Calculated properties

## SrCaN$_{12}$ [F222, #22]
LDA results
remark: doubtful: it includes the strain energy of another functional's geometry
formation energy referenced to the Fddd phases of SrN$_6$ and CaN$_6$: 2.197 meV/atom